DFT results

When Rh3IrO8 (C2/m) is calculated with GGA-PBE, the lattice constant a is 9.067 Å, the unit cell dimension b is 6.259 Å and the cell parameter along the c axis is 4.535 Å. We ran MACE-MPA-0 (machine-learned potential) on a neutral O-site vacancy (site 3 of 6) in ordered Mg0.5Zn0.5O (Cm) (36-site supercell, all Δμ = 0 relative to the elemental phases) and found that its formation energy is 4.69 eV. When a sheet of skippenite (Bi2Se2Te) (R-3m) (2 layers) is calculated with PBE0@PBE, the VBM depth below vacuum is 6.08 eV. We ran GGA-PBE on Ni substituting for Al in GaAlP2 (R3m) (1 in 7) and found that its lattice constant a is 3.877 Å, its cell parameter along the c axis is 18.98 Å, its mean dopant–neighbour distance over the 4 closest atoms is 2.264 Å and its ΔV_atom/V_atom is -1.328 %. When WTiO4 (I-4m2) is calculated with GGA-PBEsol, the density of electronic states g(E) within roughly 0.2 eV on either side of the Fermi level is 0.331 states/eV per atom. When a sheet of Hf4S3Se5 (Cm) (1 layer) is calculated with PBE+D3(BJ) (remark: doubtful), the CBM effective mass is 0.34 m_0. We ran GGA-PBE on InGaAl2O6 (R3) and found that its lattice constant a is 5.053 Å and its cell parameter along the c axis is 13.72 Å. When a (101)-oriented surface of Ta2Si (ditantalum silicide) (I4/mcm) (slab thickness = 5.8 Å) is calculated with DFT-LDA, the surface formation energy is 2.96 J/m2. We ran HSEsol on the (010) surface of TiPtSi (Pnma) (9.4 Å film) and found that its calculated band gap is 0.00 eV. When a neutral S vacancy in LaSc2S4I (P4/mmm) (32-atom cell, from the pure elements) is calculated with r²SCAN+D3(BJ)-ATM (remark: doubtful: it includes the strain energy of another functional's geometry), the formation energy is 3.61 eV. When the WPtPd (100) surface (Imm2) (slab thickness = 4.1 Å) is calculated with GGA-PBEsol, the work function φ is 5.00 eV. When the BaPI (010) surface (Cc) (slab thickness = 12.7 Å) is calculated with PBE0@PBE (remark: doubtful: the cells may differ in a second way, such as a distortion that only some of them made, so their differences needn't come from the stated change), the VBM depth below vacuum is 4.66 eV. When Fe at the Pd position in PtPdSi2 (P2_1/m) ((010) biaxial strain ε_∥ = -3% (ordered-cell indexing), 1 of 8 sublattice sites) is calculated with GGA-PBEsol, the density of electronic states g(E) within roughly 0.4 eV on either side of the Fermi level is 0.236 states/eV per atom. We ran GGA-PBEsol on the L21 Ru2FeSn (110) surface (slab thickness = 8.7 Å) and found that its surface formation energy is 2.06 J/m2. When 1T-TaS2 (P-3m1) is calculated with r²SCAN+D3(BJ), the lattice constant a is 3.364 Å and the cell parameter along the c axis is 5.922 Å. As measured, TaS2 (P-3m1) has a = 3.346, c = 5.859 Å (1T). We ran revTPSS on ordered Sn0.25Ge0.75 (P6_3mc) and found that its calculated HOMO-LUMO gap is 0.000 eV. When Ag6BiSbSe6 (R3) is calculated with AM05, the frequency of the highest optical mode at Γ in the computed cell is 204.9 cm⁻¹ and the mixing enthalpy with respect to R3c Ag3SbSe3 and R3c Ag3BiSe3 is -4.391 meV per atom. When a freestanding sheet of GeSb2Se2Te2 (R3m) (1 ML) is calculated with rev-vdW-DF2 (remark: doubtful), the electron affinity is 5.39 eV. When Co at the Cr position in CuAlCr4S8 (I-4m2) (1 of 8 replaced) is calculated with r²SCAN (remark: doubtful: it includes the strain energy of another functional's geometry), the energy of substitution is 1.67 eV. When Y3NbO7 (Cmcm) is calculated with revPBE (remark: doubtful: it includes the strain energy of another functional's geometry), the ΔH_f is -3.19 eV per atom. We ran GGA-PBEsol on the rock salt barium sulfide (110) surface (slab thickness = 11.4 Å) and found that its electron affinity is 2.20 eV. In experiments on BaS (cubic, Fm-3m), the electron affinity is 0.84 eV (800 K). When Ga at the Ge position (site 3 of 3) in ordered Ge0.75Si0.25O2 (Pmmm) (1 of 12 replaced) is calculated with vdW-DF2 (remark: doubtful: it includes the strain energy of another functional's geometry), the energy of substitution is 0.09 eV. When the Ga3NAs2 (100) surface (Imm2) (slab thickness = 7.5 Å) is calculated with GGA-PBEsol, the electron affinity is 3.96 eV. We ran HSE06+D3(BJ) on ordered Ge0.5Si0.5O2 (C222_1) and found that its calculated largest spacing between adjacent energy levels near the Fermi level is 6.307 eV and its calculated HOMO-LUMO gap is 6.307 eV. When a neutral O-site vacancy in AgNO2 (silver nitrite) (Imm2) (cell size N_atoms = 32) is calculated with r²SCAN+D3(BJ), the average outward displacement of the defect's nearest neighbors is -0.366 Å and the maximum host-atom displacement is 0.626 Å. We ran MACE-MPA-0 (machine-learned potential) on Ru3IrO8 (P2/m) and found that its mean atomic volume is 11.0 Å^3/atom. We ran DFT-LDA on Te at the Se position in a sheet of InGaSSe (1 of 9 replaced) and found that its electron affinity is 4.59 eV. We ran DFT-LDA on a neutral Cu-site vacancy in SrCuSb (P6_3/mmc) (24-site supercell, all Δμ = 0 relative to the elemental phases) (remark: doubtful: it includes the strain energy of another functional's geometry) and found that its formation energy is 0.30 eV. When a neutral Zr-site vacancy in HfZrCN (P4/mmm) (cell size N_atoms = 32) is calculated with GGA-PBE, the density of electronic states g(E) within roughly 0.4 eV on either side of the Fermi level is 0.230 states/eV per atom. We ran GGA-PBEsol on Zn at the Ga position in Ti2Ga (P6_3/mmc) (1 of 12 replaced) (remark: doubtful: it includes the strain energy of another functional's geometry) and found that its energy of substitution is 1.00 eV. We ran GGA-PBEsol on CoCu (P2/m) and found that its ΔH_f is 0.16 eV per atom. We ran GGA-PBE on a neutral Sn-site vacancy (next to 3 Ca and 6 Cd) in CaCdSn (P31m) (27-site supercell, all Δμ = 0 relative to the elemental phases) (remark: doubtful: it includes the strain energy of another functional's geometry) and found that its formation energy is 0.72 eV.